First-principles data

Formula & Symmetry & Case & Theory & Remark & Magnetization M [μ_B/atom] \\
\hline
Ni & - & (11-20) film, about 8 Å thick, with Fe for the outermost Ni & PBE & - & 1.46 \\
CoAgCu3 & Imm2 & (010) surface, 5.4 Å film & PBEsol & - & 0.36 \\
CoNiTi2O6 & R3 & - & optB88-vdW+U & not the ground state & 0.49 \\
Ti-Co compound TiCo & Pm$\bar{3}$m & (110) surface, 16.6 Å thick film & PBEsol & doubtful & 0.17 \\
Pt-Ni compound PtNi$_3$ & C2/m & (100) surface, 4.2 Å thick film & PBEsol & - & 0.67 \\
VNiSi (vanadium nickel silicide) & F$\bar{4}$3m & (110) surface, 5.8 Å thick film & WC & - & 0.13 \\
zirconium cobalt hydride (ZrCoH$_3$) & Cmcm & (100) surface, 5.3 Å thick film & PBE & - & 0.11 \\
NiAs-type CrTe & P63/mmc & (11-20) surface, 4.0 Å film & PBEsol & - & 1.71 \\
C1b NiMnSb & - & (110) surface, 6.2 Å thick film & PBEsol & - & 1.32 \\
Sc2FeCoO6 & R3 & - & r2SCAN & - & 0.90 \\
orthorhombic chromium orthovanadate & - & - & PBEsol & - & 0.50 \\
Ru-Fe-Co-Ni compound Ru$_2$Fe$_4$Co$_5$Ni & I4/mmm & - & PBEsol & - & 1.22 \\
VO2 & - & (100) film, about 11 Å thick, with S for the outermost O & vdW-DF-C09 & - & 0.32 \\
FeMoSi$_2$ (iron molybdenum silicide) & P2$_1$ & (100) surface, 13.9 Å thick film & PBE & - & 0.26 \\
V$_2$NbWO$_8$ (vanadium niobium tungsten oxide) & Imm2 & - & PBEsol & - & 0.34 \\
L12 PdNi$_3$ & Pm$\bar{3}$m & (111) surface, 8.4 Å thick film & PBE & - & 0.59 \\
modderite (cobalt arsenide) & - & - & LDA & - & 0.05 \\
Co-Pt-Cu compound CoPtCu & P3m1 & - & PBE & - & 0.67 \\
C40 vanadium disilicide & - & (0001) surface, 6.4 Å thick film & r2SCAN & - & 0.37 \\
fct iron platinum & - & (110) surface, 7.6 Å thick film & PBE & - & 1.66 \\
PbFCl-type praseodymium oxychloride & P4/nmm & (100) surface, 4.0 Å thick film & PBE & - & 0.67 \\
TiVO$_4$ (titanium vanadium oxide) & I$\bar{4}$m2 & - & PBE & - & 0.16 \\
Mn-Fe compound Mn$_2$Fe$_3$ & - & (001) thin film, ~13 Å slab cut parallel to {310} of the cubic parent structure, with Ti occupying the outermost Mn sites & r2SCAN & doubtful & 1.44 \\
cobalt (Co) & Fm$\bar{3}$m & (110) surface, 8.7 Å thick film & r2SCAN & - & 1.87 \\